Relaxed structures from a DFT study of P at the coincidence interface of Rh(111) with two sheets of graphene

They can include metastable forms and reference structures, such as a clean host or a free molecule. Learned potentials proposed many of the starting structures, and made any amorphous part.

A slab (C64Rh91), relaxed in r2SCAN+rVV10 with the first 45 atoms held:
155
Lattice="9.3746 2.3196 0 -6.6962 6.9589 0 0 0 32.23" pbc="T T F"
C -3.356 3.497 9.67
C 5.347 3.485 9.67
C 4 3.873 9.671
C 6.356 4.457 9.671
C 3.663 5.233 9.67
C 4.673 6.205 9.671
C 5.68 2.144 9.925
C 3.005 2.914 9.928
C 7.684 4.075 9.928
C -2.361 4.456 9.925
C 2.336 5.615 9.925
C 4.34 7.546 9.928
C 4.676 1.186 10.109
C 3.344 1.572 10.128
C 7.012 1.767 10.12
C -0.698 2.72 10.128
C 8.012 2.727 10.109
C 1.674 3.304 10.109
C -1.03 4.066 10.109
C 1.343 4.65 10.12
C -2.7 5.798 10.12
C -4.032 6.185 10.109
C 2.008 6.963 10.109
C 3.008 7.923 10.128
C 2.346 0.584 10.385
C 0.992 0.979 10.434
C 0.657 2.349 10.385
C 9.347 2.323 10.385
C -0.012 5.023 10.369
C -0.347 6.391 10.406
C -1.7 6.785 10.369
C 0.67 7.366 10.369
Rh 0.968 2.531 12.643
Rh 9.034 2.502 12.643
Rh -0.329 4.842 12.638
Rh -4.348 7.182 12.643
Rh -1.699 7.15 12.638
Rh 0.985 7.182 12.638
Rh -1.703 2.513 12.715
Rh 3.668 2.546 12.715
Rh 6.334 2.536 12.712
Rh -3.027 4.827 12.712
Rh 5.01 4.845 12.739
Rh 2.348 4.853 12.712
Rh 3.69 7.157 12.715
C -3.182 3.428 6.515
C 5.523 3.427 6.516
C 2.844 4.201 6.549
C 5.188 4.781 6.479
C 3.848 5.168 6.498
C 3.513 6.521 6.548
C -1.509 1.688 6.596
C 2.175 1.882 6.638
C 4.518 2.461 6.559
C 3.179 2.847 6.571
C -1.843 3.041 6.575
C 6.862 3.041 6.575
C 0.501 3.621 6.65
C -0.839 4.007 6.637
C 1.506 4.587 6.62
C -3.517 4.781 6.558
C -4.856 5.168 6.569
C -2.513 5.747 6.628
C 1.171 5.941 6.645
C -5.191 6.52 6.637
C 2.175 6.907 6.619
C -2.848 7.1 6.644
C -4.187 7.487 6.647
C -1.843 8.067 6.629
C 1.84 8.26 6.649
C 0.5 8.647 6.637
C -0.17 1.302 6.654
C 0.835 2.268 6.656
C -1.174 5.361 6.656
C -0.169 6.327 6.679
C -6.53 6.907 6.655
C -0.504 7.681 6.656
Rh 5.012 1.739 14.85
Rh -1.675 4.08 14.85
Rh 0.987 4.06 14.841
Rh -3.033 6.402 14.84
Rh -0.346 6.392 14.841
Rh 2.319 6.397 14.85
Rh 1.006 8.713 14.84
Rh -0.337 1.749 14.86
Rh 2.325 1.746 14.86
Rh 3.661 4.064 14.859
Rh 6.361 4.068 14.859
Rh -5.705 6.401 14.86
Rh 5.008 6.404 14.859
Rh 0.992 0.98 17.025
Rh 3.676 0.979 17.021
Rh -3.028 3.3 17.02
Rh -0.35 3.305 17.021
Rh 2.332 3.3 17.024
Rh 5.011 3.301 17.021
Rh 7.687 3.3 17.024
Rh -4.365 5.617 17.023
Rh -1.687 5.619 17.014
Rh 0.992 5.618 17.014
Rh 3.671 5.617 17.02
Rh -0.347 7.939 17.014
Rh 2.327 7.934 17.02
Rh -1.684 2.524 19.218
Rh 0.991 2.525 19.221
Rh 3.668 2.526 19.219
Rh 6.352 2.523 19.214
Rh 9.03 2.527 19.221
Rh -0.348 4.845 19.213
Rh 2.327 4.846 19.214
Rh 5.01 4.846 19.211
Rh -3.023 4.85 19.214
Rh -4.365 7.168 19.221
Rh -1.686 7.167 19.213
Rh 0.994 7.165 19.213
Rh 3.672 7.169 19.218
Rh -0.347 1.754 21.417
Rh 2.334 1.755 21.417
Rh 5.012 1.754 21.413
Rh -1.685 4.073 21.412
Rh 0.993 4.075 21.413
Rh 3.673 4.074 21.412
Rh 6.35 4.073 21.412
Rh -5.702 6.392 21.417
Rh -3.022 6.392 21.413
Rh -0.346 6.393 21.411
Rh 2.333 6.393 21.413
Rh 5.012 6.392 21.412
Rh 0.993 8.711 21.413
Rh 0.994 0.981 23.585
Rh 3.673 0.981 23.585
Rh -3.024 3.3 23.583
Rh -0.346 3.301 23.585
Rh 2.332 3.301 23.585
Rh 5.011 3.3 23.583
Rh 7.689 3.3 23.585
Rh -4.363 5.62 23.585
Rh -1.684 5.62 23.586
Rh 0.993 5.621 23.586
Rh 3.672 5.62 23.583
Rh -0.346 7.939 23.586
Rh 2.332 7.939 23.585
Rh -1.687 2.528 25.733
Rh 0.993 2.529 25.733
Rh 3.67 2.529 25.734
Rh 6.348 2.528 25.733
Rh 9.028 2.529 25.733
Rh -3.025 4.847 25.733
Rh -0.347 4.848 25.734
Rh 2.332 4.849 25.733
Rh 5.01 4.848 25.732
Rh -4.365 7.167 25.733
Rh -1.687 7.168 25.734
Rh 0.993 7.168 25.734
Rh 3.672 7.168 25.733

A slab (C64PRh90), relaxed in r2SCAN+rVV10 with the first 45 atoms held:
155
Lattice="9.3746 2.3196 0 -6.6962 6.9589 0 0 0 32.23" pbc="T T F"
C -3.356 3.497 9.67
C 5.347 3.485 9.67
C 4 3.873 9.671
C 6.356 4.457 9.671
C 3.663 5.233 9.67
C 4.673 6.205 9.671
C 5.68 2.144 9.925
C 3.005 2.914 9.928
C 7.684 4.075 9.928
C -2.361 4.456 9.925
C 2.336 5.615 9.925
C 4.34 7.546 9.928
C 4.676 1.186 10.109
C 3.344 1.572 10.128
C 7.012 1.767 10.12
C -0.698 2.72 10.128
C 8.012 2.727 10.109
C 1.674 3.304 10.109
C -1.03 4.066 10.109
C 1.343 4.65 10.12
C -2.7 5.798 10.12
C -4.032 6.185 10.109
C 2.008 6.963 10.109
C 3.008 7.923 10.128
C 2.346 0.584 10.385
C 0.992 0.979 10.434
C 0.657 2.349 10.385
C 9.347 2.323 10.385
C -0.012 5.023 10.369
C -0.347 6.391 10.406
C -1.7 6.785 10.369
C 0.67 7.366 10.369
Rh 0.968 2.531 12.643
Rh 9.034 2.502 12.643
Rh -0.329 4.842 12.638
Rh -4.348 7.182 12.643
Rh -1.699 7.15 12.638
Rh 0.985 7.182 12.638
Rh -1.703 2.513 12.715
Rh 3.668 2.546 12.715
Rh 6.334 2.536 12.712
Rh -3.027 4.827 12.712
Rh 5.01 4.845 12.739
Rh 2.348 4.853 12.712
Rh 3.69 7.157 12.715
C -2.311 2.987 6.549
C 5.054 3.372 6.527
C 4.719 4.726 6.494
C 3.379 5.113 6.543
C 5.724 5.693 6.507
C -0.639 1.247 6.643
C 4.05 2.407 6.598
C 2.711 2.794 6.627
C 6.393 2.986 6.561
C -1.308 3.952 6.627
C 7.398 3.953 6.569
C 2.376 4.147 6.606
C -3.986 4.727 6.565
C -2.982 5.692 6.637
C 3.045 6.466 6.585
C 4.049 7.433 6.594
C 0.031 8.593 6.637
C 1.706 1.827 6.681
C 0.366 2.213 6.671
C 0.031 3.567 6.665
C 1.037 4.533 6.664
C -1.643 5.305 6.659
C 0.702 5.886 6.68
C -0.638 6.272 6.697
C -5.66 6.465 6.659
C 1.706 6.852 6.652
C -3.316 7.046 6.673
C -4.656 7.432 6.681
C -0.973 7.626 6.672
C -2.312 8.013 6.659
C 1.371 8.206 6.657
C 2.375 9.172 6.659
Rh 5.011 1.739 14.85
Rh 0.986 4.06 14.841
Rh -3.034 6.402 14.839
Rh -0.347 6.391 14.842
Rh 2.318 6.397 14.848
Rh 1.006 8.712 14.841
Rh -0.338 1.75 14.858
Rh 2.324 1.746 14.86
Rh -1.675 4.081 14.851
Rh 3.661 4.064 14.859
Rh 6.361 4.067 14.859
Rh -5.706 6.4 14.862
Rh 5.008 6.404 14.859
Rh 0.995 0.978 17.027
Rh 3.677 0.977 17.018
Rh -3.028 3.299 17.019
Rh -0.349 3.304 17.023
Rh 2.333 3.301 17.023
Rh 5.011 3.3 17.02
Rh 7.688 3.3 17.021
Rh -4.366 5.615 17.026
Rh -1.688 5.618 17.017
Rh 0.992 5.619 17.017
Rh 3.67 5.617 17.019
Rh -0.347 7.938 17.013
Rh 2.327 7.936 17.022
Rh -1.685 2.525 19.218
Rh 0.992 2.526 19.222
Rh 3.669 2.526 19.217
Rh 6.352 2.523 19.213
Rh 9.03 2.527 19.22
Rh -3.022 4.848 19.215
Rh -0.348 4.844 19.221
Rh 2.327 4.843 19.213
Rh 5.01 4.844 19.21
Rh -4.363 7.168 19.221
Rh -1.684 7.167 19.213
Rh 0.992 7.164 19.214
Rh 3.672 7.167 19.218
Rh -0.346 1.739 21.399
Rh 2.331 1.756 21.418
Rh 5.009 1.751 21.412
Rh -1.686 4.071 21.416
Rh 0.995 4.075 21.416
Rh 3.672 4.076 21.413
Rh 6.352 4.071 21.412
Rh -5.702 6.391 21.424
Rh -3.035 6.397 21.396
Rh -0.346 6.394 21.415
Rh 2.344 6.4 21.395
Rh 5.014 6.392 21.413
Rh 0.992 8.707 21.414
Rh 0.996 0.981 23.589
Rh 3.676 0.972 23.583
Rh -3.035 3.295 23.585
Rh -0.346 3.307 23.598
Rh 2.341 3.292 23.587
Rh 5.011 3.299 23.587
Rh 7.694 3.305 23.583
Rh -4.362 5.616 23.589
Rh -1.679 5.616 23.598
Rh 0.987 5.615 23.598
Rh 3.663 5.621 23.582
Rh -0.344 7.948 23.587
Rh 2.331 7.939 23.588
P -0.339 4.834 25.517
Rh -1.695 2.547 25.744
Rh 0.987 2.53 25.746
Rh 3.677 2.514 25.741
Rh 6.356 2.537 25.739
Rh 9.022 2.529 25.733
Rh -3.015 4.848 25.745
Rh 2.314 4.83 25.744
Rh 4.998 4.847 25.739
Rh -4.356 7.17 25.734
Rh -1.66 7.159 25.744
Rh 0.996 7.162 25.745
Rh 3.675 7.157 25.734

A slab (C64PRh91), relaxed in r2SCAN+rVV10 with the first 45 atoms held:
156
Lattice="9.3746 2.3196 0 -6.6962 6.9589 0 0 0 32.23" pbc="T T F"
C -3.356 3.497 9.67
C 5.347 3.485 9.67
C 4 3.873 9.671
C 6.356 4.457 9.671
C 3.663 5.233 9.67
C 4.673 6.205 9.671
C 5.68 2.144 9.925
C 3.005 2.914 9.928
C 7.684 4.075 9.928
C -2.361 4.456 9.925
C 2.336 5.615 9.925
C 4.34 7.546 9.928
C 4.676 1.186 10.109
C 3.344 1.572 10.128
C 7.012 1.767 10.12
C -0.698 2.72 10.128
C 8.012 2.727 10.109
C 1.674 3.304 10.109
C -1.03 4.066 10.109
C 1.343 4.65 10.12
C -2.7 5.798 10.12
C -4.032 6.185 10.109
C 2.008 6.963 10.109
C 3.008 7.923 10.128
C 2.346 0.584 10.385
C 0.992 0.979 10.434
C 0.657 2.349 10.385
C 9.347 2.323 10.385
C -0.012 5.023 10.369
C -0.347 6.391 10.406
C -1.7 6.785 10.369
C 0.67 7.366 10.369
Rh 0.968 2.531 12.643
Rh 9.034 2.502 12.643
Rh -0.329 4.842 12.638
Rh -4.348 7.182 12.643
Rh -1.699 7.15 12.638
Rh 0.985 7.182 12.638
Rh -1.703 2.513 12.715
Rh 3.668 2.546 12.715
Rh 6.334 2.536 12.712
Rh -3.027 4.827 12.712
Rh 5.01 4.845 12.739
Rh 2.348 4.853 12.712
Rh 3.69 7.157 12.715
P 4.17 3.309 4.368
C 4.023 4.101 6.108
C 4.387 2.661 6.162
C 5.065 5.05 6.401
C 3.359 1.732 6.543
C 5.74 2.318 6.502
C 2.682 4.459 6.489
C 6.387 4.654 6.527
C 6.726 3.285 6.577
C 2.365 5.801 6.644
C 4.721 6.385 6.57
C 3.374 6.774 6.632
C 2.04 2.127 6.668
C -1.986 3.294 6.688
C 1.701 3.496 6.651
C -2.318 4.648 6.721
C -3.654 5.031 6.701
C -1.648 6.967 6.722
C -2.993 7.355 6.703
C -0.639 7.94 6.704
C 1.035 1.166 6.804
C -0.309 1.554 6.796
C -0.645 2.906 6.777
C 8.058 2.904 6.751
C 0.364 3.877 6.782
C 0.027 5.229 6.804
C -1.315 5.621 6.784
C 1.031 6.191 6.789
C -3.994 6.384 6.767
C -5.329 6.769 6.793
C 0.698 7.548 6.794
C 3.042 8.116 6.764
C 1.7 8.51 6.788
Rh 5.012 1.739 14.85
Rh -1.675 4.08 14.85
Rh 0.987 4.06 14.84
Rh -3.033 6.403 14.84
Rh -0.346 6.392 14.84
Rh 2.319 6.397 14.849
Rh 1.006 8.713 14.84
Rh -0.337 1.749 14.86
Rh 2.325 1.747 14.859
Rh 3.661 4.064 14.858
Rh 6.361 4.068 14.858
Rh -5.705 6.401 14.859
Rh 5.008 6.404 14.858
Rh 0.992 0.98 17.024
Rh 3.676 0.979 17.02
Rh -3.028 3.3 17.02
Rh -0.35 3.305 17.02
Rh 2.332 3.3 17.023
Rh 5.011 3.301 17.02
Rh 7.687 3.3 17.023
Rh -4.365 5.618 17.023
Rh -1.687 5.619 17.014
Rh 0.992 5.618 17.014
Rh 3.671 5.617 17.02
Rh -0.347 7.939 17.013
Rh 2.327 7.934 17.02
Rh -1.684 2.524 19.218
Rh 0.991 2.525 19.22
Rh 3.668 2.526 19.218
Rh 6.352 2.523 19.214
Rh 9.031 2.527 19.22
Rh -0.348 4.845 19.213
Rh 2.328 4.846 19.213
Rh 5.01 4.846 19.211
Rh -3.023 4.85 19.213
Rh -4.365 7.168 19.221
Rh -1.686 7.167 19.213
Rh 0.994 7.165 19.213
Rh 3.673 7.169 19.218
Rh -0.347 1.754 21.417
Rh 2.334 1.755 21.417
Rh 5.012 1.754 21.412
Rh -1.685 4.073 21.412
Rh 0.994 4.075 21.412
Rh 3.673 4.074 21.412
Rh 6.35 4.073 21.412
Rh -5.702 6.392 21.417
Rh -3.022 6.392 21.412
Rh -0.345 6.393 21.411
Rh 2.333 6.393 21.412
Rh 5.012 6.392 21.412
Rh 0.993 8.712 21.412
Rh 0.994 0.981 23.584
Rh 3.673 0.981 23.584
Rh -3.024 3.3 23.582
Rh -0.346 3.302 23.584
Rh 2.333 3.301 23.585
Rh 5.011 3.3 23.583
Rh 7.689 3.3 23.585
Rh -4.362 5.62 23.585
Rh -1.684 5.62 23.585
Rh 0.993 5.621 23.585
Rh 3.672 5.621 23.582
Rh -0.346 7.939 23.585
Rh 2.332 7.939 23.584
Rh -1.687 2.528 25.733
Rh 0.993 2.529 25.733
Rh 3.671 2.529 25.733
Rh 6.348 2.529 25.733
Rh 9.028 2.529 25.733
Rh -3.025 4.848 25.733
Rh -0.347 4.848 25.733
Rh 2.332 4.849 25.733
Rh 5.01 4.848 25.732
Rh -4.365 7.168 25.733
Rh -1.687 7.168 25.734
Rh 0.993 7.168 25.733
Rh 3.672 7.168 25.733

A slab (C64Rh91), relaxed in r2SCAN+rVV10 with the first 45 atoms held:
155
Lattice="9.3746 2.3196 0 -6.6962 6.9589 0 0 0 32.23" pbc="T T F"
C -3.356 3.497 9.67
C 5.347 3.485 9.67
C 4 3.873 9.671
C 6.356 4.457 9.671
C 3.663 5.233 9.67
C 4.673 6.205 9.671
C 5.68 2.144 9.925
C 3.005 2.914 9.928
C 7.684 4.075 9.928
C -2.361 4.456 9.925
C 2.336 5.615 9.925
C 4.34 7.546 9.928
C 4.676 1.186 10.109
C 3.344 1.572 10.128
C 7.012 1.767 10.12
C -0.698 2.72 10.128
C 8.012 2.727 10.109
C 1.674 3.304 10.109
C -1.03 4.066 10.109
C 1.343 4.65 10.12
C -2.7 5.798 10.12
C -4.032 6.185 10.109
C 2.008 6.963 10.109
C 3.008 7.923 10.128
C 2.346 0.584 10.385
C 0.992 0.979 10.434
C 0.657 2.349 10.385
C 9.347 2.323 10.385
C -0.012 5.023 10.369
C -0.347 6.391 10.406
C -1.7 6.785 10.369
C 0.67 7.366 10.369
Rh 0.968 2.531 12.643
Rh 9.034 2.502 12.643
Rh -0.329 4.842 12.638
Rh -4.348 7.182 12.643
Rh -1.699 7.15 12.638
Rh 0.985 7.182 12.638
Rh -1.703 2.513 12.715
Rh 3.668 2.546 12.715
Rh 6.334 2.536 12.712
Rh -3.027 4.827 12.712
Rh 5.01 4.845 12.739
Rh 2.348 4.853 12.712
Rh 3.69 7.157 12.715
C 4.164 3.946 6.515
C 6.509 4.526 6.54
C 5.169 4.913 6.497
C 4.834 6.267 6.536
C 3.495 1.628 6.644
C 5.839 2.207 6.595
C 4.499 2.593 6.569
C -1.862 3.173 6.606
C 6.843 3.173 6.584
C 1.821 3.367 6.642
C 2.825 4.333 6.564
C -2.197 4.526 6.629
C -3.537 4.913 6.604
C 2.49 5.687 6.589
C 3.494 6.653 6.579
C 1.151 1.047 6.709
C -0.189 1.433 6.688
C 2.156 2.014 6.671
C -0.524 2.787 6.669
C 8.181 2.787 6.658
C 0.482 3.753 6.678
C 0.147 5.106 6.685
C -1.193 5.492 6.688
C 1.152 6.072 6.663
C -3.871 6.265 6.668
C -5.21 6.652 6.686
C -1.527 6.846 6.688
C -2.867 7.233 6.68
C 0.816 7.426 6.674
C -0.523 7.813 6.666
C 3.16 8.005 6.655
C 1.821 8.392 6.671
Rh 5.012 1.739 14.85
Rh -1.675 4.08 14.85
Rh 0.987 4.06 14.84
Rh -3.033 6.403 14.84
Rh -0.346 6.392 14.841
Rh 2.319 6.397 14.85
Rh 1.006 8.713 14.84
Rh -0.337 1.749 14.86
Rh 2.325 1.747 14.859
Rh 3.661 4.064 14.859
Rh 6.361 4.068 14.859
Rh -5.705 6.401 14.859
Rh 5.008 6.404 14.859
Rh 0.992 0.98 17.024
Rh 3.676 0.979 17.02
Rh -3.028 3.3 17.02
Rh -0.35 3.305 17.02
Rh 2.332 3.3 17.024
Rh 5.011 3.301 17.021
Rh 7.687 3.3 17.023
Rh -4.365 5.618 17.023
Rh -1.687 5.619 17.014
Rh 0.992 5.618 17.014
Rh 3.671 5.617 17.02
Rh -0.347 7.939 17.014
Rh 2.327 7.934 17.02
Rh -1.684 2.524 19.218
Rh 0.991 2.525 19.221
Rh 3.668 2.526 19.218
Rh 6.352 2.523 19.214
Rh 9.03 2.527 19.22
Rh -0.348 4.845 19.213
Rh 2.327 4.846 19.214
Rh 5.01 4.846 19.211
Rh -3.023 4.85 19.214
Rh -4.365 7.168 19.221
Rh -1.686 7.167 19.213
Rh 0.994 7.165 19.213
Rh 3.672 7.169 19.218
Rh -0.347 1.754 21.417
Rh 2.333 1.755 21.417
Rh 5.012 1.754 21.412
Rh -1.685 4.073 21.412
Rh 0.994 4.075 21.413
Rh 3.673 4.074 21.412
Rh 6.35 4.073 21.412
Rh -5.702 6.392 21.417
Rh -3.022 6.392 21.413
Rh -0.346 6.393 21.411
Rh 2.333 6.393 21.412
Rh 5.012 6.392 21.412
Rh 0.993 8.712 21.413
Rh 0.993 0.981 23.585
Rh 3.673 0.981 23.584
Rh -3.024 3.3 23.583
Rh -0.346 3.302 23.584
Rh 2.333 3.301 23.585
Rh 5.011 3.3 23.583
Rh 7.689 3.3 23.585
Rh -4.363 5.62 23.585
Rh -1.684 5.62 23.585
Rh 0.993 5.621 23.585
Rh 3.672 5.621 23.582
Rh -0.346 7.939 23.585
Rh 2.332 7.939 23.584
Rh -1.687 2.528 25.733
Rh 0.993 2.529 25.733
Rh 3.671 2.529 25.733
Rh 6.348 2.529 25.733
Rh 9.028 2.529 25.733
Rh -3.025 4.848 25.733
Rh -0.347 4.848 25.734
Rh 2.332 4.849 25.733
Rh 5.01 4.848 25.733
Rh -4.365 7.168 25.733
Rh -1.687 7.168 25.734
Rh 0.993 7.168 25.734
Rh 3.671 7.168 25.733

A slab (C64PRh91), relaxed in r2SCAN+rVV10 with the first 45 atoms held:
156
Lattice="9.3746 2.3196 0 -6.6962 6.9589 0 0 0 32.23" pbc="T T F"
C -3.356 3.497 9.67
C 5.347 3.485 9.67
C 4 3.873 9.671
C 6.356 4.457 9.671
C 3.663 5.233 9.67
C 4.673 6.205 9.671
C 5.68 2.144 9.925
C 3.005 2.914 9.928
C 7.684 4.075 9.928
C -2.361 4.456 9.925
C 2.336 5.615 9.925
C 4.34 7.546 9.928
C 4.676 1.186 10.109
C 3.344 1.572 10.128
C 7.012 1.767 10.12
C -0.698 2.72 10.128
C 8.012 2.727 10.109
C 1.674 3.304 10.109
C -1.03 4.066 10.109
C 1.343 4.65 10.12
C -2.7 5.798 10.12
C -4.032 6.185 10.109
C 2.008 6.963 10.109
C 3.008 7.923 10.128
C 2.346 0.584 10.385
C 0.992 0.979 10.434
C 0.657 2.349 10.385
C 9.347 2.323 10.385
C -0.012 5.023 10.369
C -0.347 6.391 10.406
C -1.7 6.785 10.369
C 0.67 7.366 10.369
Rh 0.968 2.531 12.643
Rh 9.034 2.502 12.643
Rh -0.329 4.842 12.638
Rh -4.348 7.182 12.643
Rh -1.699 7.15 12.638
Rh 0.985 7.182 12.638
Rh -1.703 2.513 12.715
Rh 3.668 2.546 12.715
Rh 6.334 2.536 12.712
Rh -3.027 4.827 12.712
Rh 5.01 4.845 12.739
Rh 2.348 4.853 12.712
Rh 3.69 7.157 12.715
P 5.489 5.387 4.371
C 4.926 4.841 6.122
C -3.377 3.552 6.158
C -2.051 3.125 6.514
C 5.296 3.491 6.458
C -3.752 4.893 6.518
C 3.593 5.262 6.465
C 4.294 2.548 6.634
C 6.625 3.124 6.595
C 7.641 4.101 6.615
C 2.611 4.297 6.639
C 3.276 6.604 6.605
C 4.292 7.581 6.623
C 2.947 2.935 6.66
C -1.071 4.088 6.709
C -1.406 5.449 6.741
C -2.752 5.836 6.71
C 2.28 0.618 6.806
C 4.624 1.198 6.778
C -0.402 1.394 6.779
C 6.96 1.779 6.765
C 1.95 1.977 6.786
C 0.605 2.358 6.803
C 9.308 2.355 6.809
C 0.27 3.707 6.799
C 1.274 4.678 6.782
C 0.939 6.027 6.81
C -0.407 6.409 6.829
C -5.419 6.607 6.784
C 1.945 6.991 6.772
C -3.082 7.19 6.8
C -0.738 7.769 6.805
C 1.609 8.35 6.805
Rh 5.012 1.739 14.849
Rh -1.675 4.08 14.849
Rh 0.987 4.059 14.84
Rh -3.033 6.403 14.84
Rh -0.346 6.392 14.84
Rh 2.319 6.397 14.849
Rh 1.006 8.713 14.84
Rh -0.337 1.749 14.86
Rh 2.325 1.746 14.859
Rh 3.661 4.064 14.858
Rh 6.361 4.068 14.858
Rh -5.705 6.401 14.859
Rh 5.008 6.404 14.858
Rh 0.992 0.98 17.024
Rh 3.676 0.979 17.02
Rh -3.028 3.3 17.02
Rh -0.35 3.305 17.02
Rh 2.332 3.3 17.023
Rh 5.011 3.301 17.02
Rh 7.687 3.3 17.023
Rh -4.365 5.617 17.023
Rh -1.687 5.619 17.014
Rh 0.992 5.618 17.014
Rh 3.671 5.617 17.02
Rh -0.347 7.939 17.013
Rh 2.327 7.934 17.02
Rh -1.684 2.524 19.218
Rh 0.991 2.525 19.22
Rh 3.668 2.526 19.218
Rh 6.352 2.523 19.213
Rh 9.031 2.527 19.22
Rh -0.348 4.845 19.213
Rh 2.328 4.846 19.213
Rh 5.01 4.846 19.211
Rh -3.023 4.85 19.213
Rh -4.365 7.168 19.221
Rh -1.686 7.167 19.213
Rh 0.994 7.165 19.213
Rh 3.672 7.169 19.218
Rh -0.347 1.754 21.417
Rh 2.334 1.755 21.417
Rh 5.012 1.754 21.412
Rh -1.685 4.073 21.412
Rh 0.994 4.075 21.412
Rh 3.673 4.074 21.412
Rh 6.35 4.073 21.412
Rh -5.702 6.392 21.417
Rh -3.022 6.392 21.412
Rh -0.345 6.393 21.411
Rh 2.333 6.393 21.412
Rh 5.012 6.392 21.412
Rh 0.993 8.712 21.412
Rh 0.994 0.981 23.584
Rh 3.673 0.981 23.584
Rh -3.024 3.301 23.582
Rh -0.346 3.302 23.584
Rh 2.333 3.301 23.585
Rh 5.011 3.3 23.582
Rh 7.689 3.3 23.585
Rh -4.362 5.62 23.585
Rh -1.684 5.62 23.585
Rh 0.993 5.621 23.585
Rh 3.672 5.621 23.582
Rh -0.346 7.939 23.585
Rh 2.332 7.939 23.584
Rh -1.686 2.528 25.733
Rh 0.993 2.529 25.733
Rh 3.671 2.529 25.733
Rh 6.349 2.529 25.733
Rh 9.028 2.529 25.733
Rh -3.025 4.848 25.733
Rh -0.347 4.848 25.733
Rh 2.332 4.849 25.733
Rh 5.01 4.848 25.732
Rh -4.365 7.168 25.733
Rh -1.687 7.168 25.734
Rh 0.993 7.168 25.733
Rh 3.672 7.168 25.733

A slab (C64Rh91), relaxed in r2SCAN+rVV10 with the first 45 atoms held:
155
Lattice="9.3746 2.3196 0 -6.6962 6.9589 0 0 0 32.23" pbc="T T F"
C -3.356 3.497 9.67
C 5.347 3.485 9.67
C 4 3.873 9.671
C 6.356 4.457 9.671
C 3.663 5.233 9.67
C 4.673 6.205 9.671
C 5.68 2.144 9.925
C 3.005 2.914 9.928
C 7.684 4.075 9.928
C -2.361 4.456 9.925
C 2.336 5.615 9.925
C 4.34 7.546 9.928
C 4.676 1.186 10.109
C 3.344 1.572 10.128
C 7.012 1.767 10.12
C -0.698 2.72 10.128
C 8.012 2.727 10.109
C 1.674 3.304 10.109
C -1.03 4.066 10.109
C 1.343 4.65 10.12
C -2.7 5.798 10.12
C -4.032 6.185 10.109
C 2.008 6.963 10.109
C 3.008 7.923 10.128
C 2.346 0.584 10.385
C 0.992 0.979 10.434
C 0.657 2.349 10.385
C 9.347 2.323 10.385
C -0.012 5.023 10.369
C -0.347 6.391 10.406
C -1.7 6.785 10.369
C 0.67 7.366 10.369
Rh 0.968 2.531 12.643
Rh 9.034 2.502 12.643
Rh -0.329 4.842 12.638
Rh -4.348 7.182 12.643
Rh -1.699 7.15 12.638
Rh 0.985 7.182 12.638
Rh -1.703 2.513 12.715
Rh 3.668 2.546 12.715
Rh 6.334 2.536 12.712
Rh -3.027 4.827 12.712
Rh 5.01 4.845 12.739
Rh 2.348 4.853 12.712
Rh 3.69 7.157 12.715
C -3.306 3.474 6.533
C 5.399 3.472 6.533
C 5.064 4.826 6.499
C 3.724 5.213 6.526
C -1.632 1.733 6.609
C 4.394 2.506 6.582
C 3.055 2.893 6.598
C -1.967 3.087 6.588
C 6.738 3.087 6.589
C 2.72 4.247 6.578
C 1.382 4.633 6.649
C -3.641 4.827 6.581
C -4.98 5.213 6.598
C 3.39 6.567 6.577
C 2.051 6.952 6.648
C -0.294 1.347 6.671
C 2.051 1.927 6.664
C 0.712 2.313 6.678
C 0.377 3.667 6.672
C -0.963 4.052 6.655
C -1.298 5.406 6.678
C -2.637 5.792 6.651
C 1.047 5.986 6.673
C -0.293 6.373 6.703
C -5.315 6.565 6.664
C -6.654 6.952 6.678
C -2.971 7.146 6.669
C -4.311 7.532 6.674
C -0.628 7.727 6.678
C -1.967 8.113 6.652
C 1.716 8.306 6.672
C 0.376 8.693 6.656
Rh 5.012 1.739 14.85
Rh -1.675 4.08 14.85
Rh 0.987 4.06 14.84
Rh -3.033 6.403 14.84
Rh -0.346 6.392 14.841
Rh 2.319 6.397 14.85
Rh 1.006 8.713 14.84
Rh -0.337 1.749 14.86
Rh 2.325 1.746 14.86
Rh 3.661 4.064 14.859
Rh 6.362 4.068 14.859
Rh -5.705 6.401 14.86
Rh 5.008 6.404 14.859
Rh 0.992 0.98 17.025
Rh 3.677 0.979 17.02
Rh -3.028 3.3 17.02
Rh -0.35 3.305 17.02
Rh 2.332 3.3 17.023
Rh 5.011 3.301 17.02
Rh 7.687 3.3 17.023
Rh -4.365 5.617 17.023
Rh -1.687 5.619 17.014
Rh 0.992 5.618 17.014
Rh 3.671 5.617 17.02
Rh -0.347 7.939 17.014
Rh 2.327 7.934 17.02
Rh -1.684 2.524 19.218
Rh 0.991 2.525 19.221
Rh 3.668 2.526 19.218
Rh 6.352 2.523 19.214
Rh 9.031 2.527 19.221
Rh -0.348 4.845 19.213
Rh 2.328 4.846 19.214
Rh 5.01 4.846 19.211
Rh -3.023 4.85 19.214
Rh -4.365 7.168 19.221
Rh -1.686 7.167 19.213
Rh 0.994 7.165 19.213
Rh 3.672 7.169 19.218
Rh -0.347 1.754 21.417
Rh 2.334 1.755 21.417
Rh 5.012 1.754 21.412
Rh -1.685 4.073 21.412
Rh 0.994 4.075 21.413
Rh 3.673 4.074 21.412
Rh 6.35 4.073 21.412
Rh -5.702 6.392 21.417
Rh -3.022 6.392 21.413
Rh -0.345 6.393 21.411
Rh 2.333 6.393 21.412
Rh 5.012 6.392 21.412
Rh 0.993 8.712 21.413
Rh 0.994 0.981 23.585
Rh 3.673 0.981 23.584
Rh -3.024 3.3 23.583
Rh -0.346 3.302 23.585
Rh 2.333 3.301 23.585
Rh 5.011 3.3 23.583
Rh 7.689 3.3 23.585
Rh -4.363 5.62 23.585
Rh -1.684 5.62 23.585
Rh 0.993 5.621 23.586
Rh 3.672 5.621 23.583
Rh -0.346 7.939 23.585
Rh 2.332 7.939 23.584
Rh -1.686 2.528 25.733
Rh 0.993 2.529 25.733
Rh 3.671 2.529 25.733
Rh 6.348 2.529 25.733
Rh 9.028 2.529 25.733
Rh -3.025 4.847 25.733
Rh -0.347 4.848 25.734
Rh 2.332 4.849 25.733
Rh 5.01 4.848 25.733
Rh -4.365 7.168 25.733
Rh -1.687 7.168 25.734
Rh 0.993 7.168 25.734
Rh 3.672 7.168 25.733
